Simulation summary

Calculations on cubic AlCaO$_6$SrTa (space group F$\bar{4}$3m) with r2SCAN+D3(BJ) yield a CBM effective mass of 0.80 m_0.

Calculations on rhombohedral BiIn$_2$Se (space group R$\bar{3}$m) with DFT-HSE06 yield a frequency of the lowest Γ-point optical mode (negative values denote imaginary frequencies) of 67.06 cm⁻¹.

Calculations on orthorhombic AgCsKSb (space group Ama2) with DFT-r2SCAN (remark: doubtful) yield a hole conductivity effective mass (directional harmonic mean) of 1.885 m_0.

Calculations on tetragonal ordered BeS$_{0.5}$Te$_{0.5}$ (space group I$\bar{4}$2d) (+3.6% biaxial strain in the (001) plane) with GAM yield a volume of 20 Å^3/atom.

Calculations on orthorhombic AlInRaTe$_4$ (space group I222) (-2.4% uniaxial strain along [100]) with DFT-HSE06 yield a first-shell Ra bond distance (max.) of 3.724 Å and a mean lateral strain ε$_{lat}$ of 0.664 %.

Calculations on Rb₂LiScF₆ (space group Fm-3m) (on the lattice of Rb2LiGaF6) with HSE12 yield a calculated direct band gap of 10.18 eV.

With MACE-MPA-0 (machine-learned potential), we obtain for orthorhombic AlCd$_2$NO$_2$ (space group Cmc2$_1$) a volume of 14 Å^3/atom.

With DFT-r2SCAN, we obtain for monoclinic NiV (space group P2$_1$/m) (+1.6% uniaxial strain along [010]) a first-shell V bond distance (max.) of 2.752 Å and a mean lateral strain ε$_{lat}$ of -0.394 %.